{"formula": "ordered Sr2Al0.5Ga1.5O5", "sg": "Fmm2, orthorhombic", "case": "in the Ca4AlGa3O10 lattice", "xc": "PBEsol", "theoretical lowest direct bandgap [eV]": 2.819}
{"formula": "ordered In1.5Ga0.5STe2", "sg": "P1, triclinic", "xc": "TASK", "electron effective mass m* [mₑ]": 0.29}
{"formula": "Sn2Ba", "sg": "P6_3/mmc, hexagonal", "xc": "vdW-DF3-opt2", "theoretical electronic band gap [eV]": 0.00}
{"formula": "RuNiCu", "sg": "P3m1", "xc": "MACE-MPA-0 (machine-learned potential)", "Voigt–Reuss–Hill shear modulus [GPa]": 90.85, "aggregate Young's modulus Y (VRH) [GPa]": 236.3, "single-crystal elastic constant C11 [GPa]": 336.4, "single-crystal elastic constant C12 [GPa]": 142.8, "single-crystal elastic constant C13 [GPa]": 115.5, "single-crystal elastic constant C33 [GPa]": 358.9}
{"formula": "MgCdIn4O8", "sg": "F-43m", "xc": "PBEsol", "bulk modulus K [GPa]": 140}
{"formula": "MgCdSeS", "sg": "Pmm2", "xc": "HSE06", "theoretical lowest direct bandgap [eV]": 1.934}
{"formula": "BaSbAuTe3", "sg": "P2_1/m, monoclinic", "xc": "PBEsol", "remark": "without LO-TO splitting", "highest phonon wavenumber at q = 0 (without LO–TO splitting) [1/cm]": 148}
{"formula": "LiZn2InSe4", "sg": "I-42m", "xc": "optB88-vdW", "orientationally averaged effective hole mass (harmonic average) [mₑ]": 0.320}
{"formula": "Al2CaBa2As4", "sg": "C2/m, monoclinic", "xc": "PET-OMAD-S (machine-learned potential)", "bulk modulus K [GPa]": 42}
{"formula": "AlPd2Y", "sg": "R-3m, rhombohedral", "xc": "PBEsol", "θD from elastic constants [K]": 287.1}
{"formula": "Al2Mo", "sg": "P2/m, monoclinic", "xc": "PET-MAD-S 1.6 (machine-learned potential)", "atomic volume [Å^3/atom]": 15.3}
{"formula": "WPbCa2O6", "sg": "C2/m, monoclinic", "xc": "MACE-MPA-0 (machine-learned potential)", "bulk modulus K [GPa]": 103}